First-principles data

Within ωB97M(2)//PBE0-D3(BJ), the gas-phase reaction SiI3N(C(CH3)(NCH3))(CH3) → SiI2N(C(CH3)(NCH3))(CH3) + I is found to have a reaction enthalpy at 298 K of 277.8 kJ mol⁻¹.
the gas-phase reaction Co(acac)(cod) + H2 → CoH(cod) + Hacac (acac: acetylacetonato, cod: 1,5-cyclooctadiene) was studied in ωB97M(2)//PBE0-D3(BJ) (remark: not checked against measurements; a ground state's spin is unsure), where its reaction enthalpy at 298 K equals 194.8 kJ mol⁻¹.
Within rev-vdW-DF2//PBE0-D3(BJ), the gas-phase reaction CpH → Cp + H is found to have a reaction enthalpy at 298 K of 341.6 kJ mol⁻¹.
Within ωB97M(2)//PBE0-D3(BJ), the gas-phase reaction Rh(iPr-amd)(CO)2 + NH3 → Rh(NH2)(CO)2 + HiPr-amd (iPr-amd: N,N'-diisopropylacetamidinato) (remark: not checked against measurements) is found to have a reaction enthalpy at 298 K of 156.1 kJ mol⁻¹.
Within ωB97M-V//PBE0-D3(BJ), the gas-phase reaction CH3C(CH3)NC(CH3)O → CH3C(CH3)N + CH3CO (remark: not checked against measurements) is found to have a reaction enthalpy at 298 K of 321.2 kJ mol⁻¹.
the gas-phase reaction CH3CH2OH → CH3CHOH + H was studied in r²SCAN+rVV10//PBE0-D3(BJ) (remark: not checked against measurements), where its reaction enthalpy at 298 K equals 370.5 kJ mol⁻¹.
Within PBE0-D3(BJ)//ωB97X-D3(BJ), the bimolecular gas-phase insertion step SiH2 + RhCl(PF3)2 → Rh(SiH2Cl)(PF3)2 (remark: the same calculation in ωB97M-V missed its lab check on transition metals' reaction enthalpies) is found to have an enthalpy of reaction at 298 K of -302.7 kJ mol⁻¹.
the gas-phase conversion of NbBr5 to NbBr4Cl via protonolysis by HCl with release of HBr was studied in PBE0-D3(BJ)//ωB97X-D3(BJ) (remark: the same calculation in ωB97M-V missed its lab check on transition metals' reaction enthalpies), where its enthalpy of reaction at 298 K equals 1.7 kJ mol⁻¹.
Within r²SCAN-D4//ωB97X-D3(BJ), the gas-phase reaction Al(CH3CH(CH3)O)(CH3)2 + cyclo[NHSiH2NHSiH2] → Al(cyclo[NSiH2NHSiH2])(CH3CH(CH3)O)(CH3) + CH4 (second reactant: a molecular model of a silazane ring of two Si; surface modeled: silicon nitride) (remark: not checked against measurements; a structure keeps a stray imaginary mode) is found to have an enthalpy of reaction at 298 K of -121.9 kJ mol⁻¹.
Within ωB97M-V//PBE0-D3(BJ), the gas-phase reaction InCl2(NiPr2) → InHCl2 + iPrN=CMe2 (remark: not checked against measurements) is found to have a reaction enthalpy at 298 K of 73.9 kJ mol⁻¹, a ΔG (298 K, 1 bar) of 18 kJ mol⁻¹, a ΔG (500 K, 1 bar) of -22 kJ mol⁻¹ and a ΔG (700 K, 1 bar) of -62 kJ mol⁻¹.
the gas-phase reaction cyclo[C(CH2)CHCHCHCH] → cyclo[C(CH2)CHCCHCH] + H was studied in ωB97M-V//PBE0-D3(BJ) (remark: not checked against measurements), where its reaction enthalpy at 298 K equals 489.1 kJ mol⁻¹.
Within optB88-vdW//PBE0-D3(BJ), the gas-phase reaction Al(iPr-amd)Cl2 → Al(CH3)Cl2 + CH3CH(CH3)NC(CH3)NCHCH3 (iPr-amd: N,N'-diisopropylacetamidinate) (remark: not checked against measurements) is found to have a reaction enthalpy at 298 K of 270.5 kJ mol⁻¹.
Within CCSD(T)//ωB97X-D3(BJ), the silylation channel of the gas-phase MoOCl3 + SiH4 reaction leading to MoO(SiH3)Cl2 + HCl (remark: not checked against measurements) is found to have an enthalpy of reaction at 298 K of 53.6 kJ mol⁻¹.
Within PW6B95-D3(BJ)//ωB97X-D3(BJ), the gas-phase abstraction reaction of H atoms with MoOCl3 to give MoOCl2 and HCl (remark: the same calculation in ωB97M-V missed its lab check on transition metals' reaction enthalpies) is found to have an enthalpy of reaction at 298 K of -101.0 kJ mol⁻¹.
the gas-phase formation of ZrHF3 and BH2F from ZrF4 and BH3 via ligand exchange was studied in ωB97M-V//ωB97X-D3(BJ) (remark: not checked against measurements), where its enthalpy of reaction at 298 K equals 68.1 kJ mol⁻¹, its Gibbs free energy change for the reaction at 100 °C and 1 bar equals 59.0 kJ mol⁻¹, its Gibbs free energy change for the reaction at 200 °C and 1 bar equals 56.7 kJ mol⁻¹, its Gibbs free energy change for the reaction at 300 °C and 1 bar equals 54.4 kJ mol⁻¹ and its Gibbs free energy change for the reaction at 400 °C and 1 bar equals 52.2 kJ mol⁻¹.
Within r²SCAN+rVV10//PBE0-D3(BJ), the gas-phase reaction Pt(acac)2 → Pt(acac) + acac (acac: acetylacetonate) (remark: not checked against measurements) is found to have a reaction enthalpy at 298 K of 480.1 kJ mol⁻¹.
Within ωB97M-V//PBE0-D3(BJ), the gas-phase reaction AlBr → Al + Br (remark: not checked against measurements) is found to have a reaction enthalpy at 298 K of 439.8 kJ mol⁻¹.
the gas-phase reaction ZnBr2 → ZnBr + Br was studied in optB88-vdW//PBE0-D3(BJ), where its reaction enthalpy at 298 K equals 351.7 kJ mol⁻¹.
the gas-phase reaction IrCl3 + H2 → IrHCl2 + HCl was studied in r²SCAN-D4//PBE0-D3(BJ) (remark: not checked against measurements), where its reaction enthalpy at 298 K equals -16.0 kJ mol⁻¹.
the gas-phase reaction AlFI2 → AlF + I2 was studied in r²SCAN-D4//PBE0-D3(BJ) (remark: not checked against measurements), where its reaction enthalpy at 298 K equals 350.5 kJ mol⁻¹.
Within ωB97M-V//ωB97X-D3(BJ), the gas-phase oxidative addition RhCl(CO) + SiH4 → RhH(SiH3)Cl(CO) (remark: this method missed its lab check on transition metals' reaction enthalpies) is found to have an enthalpy of reaction at 298 K of -156.8 kJ mol⁻¹, a Gibbs free energy change for the reaction at 100 °C and 1 bar of -108.0 kJ mol⁻¹, a Gibbs free energy change for the reaction at 200 °C and 1 bar of -95.0 kJ mol⁻¹, a Gibbs free energy change for the reaction at 300 °C and 1 bar of -82.2 kJ mol⁻¹ and a Gibbs free energy change for the reaction at 400 °C and 1 bar of -69.6 kJ mol⁻¹.
Within ωB97M-V//PBE0-D3(BJ), the gas-phase reaction Hf(N(CH3)2)3Cp → Hf(N(CH3)2)2(CH3N)Cp + CH3 (remark: not checked against measurements) is found to have a reaction enthalpy at 298 K of 341.6 kJ mol⁻¹.
Within CCSD(T)//ωB97X-D3(BJ), the gas-phase formation of Pt(CH3)Cl(CO)2 and Al(CH3)2Cl from PtCl2(CO)2 and Al(CH3)3 via ligand exchange (remark: not checked against measurements) is found to have an enthalpy of reaction at 298 K of -114.8 kJ mol⁻¹.
Within ωB97M(2)//PBE0-D3(BJ), the gas-phase reaction Al(N(CH3)2)2(EtCp) → Al(cyclo[C(CH2CH2)CHCHCHCH])(N(CH3)2) + HN(CH3)2 (remark: not checked against measurements) is found to have a reaction enthalpy at 298 K of 137.5 kJ mol⁻¹.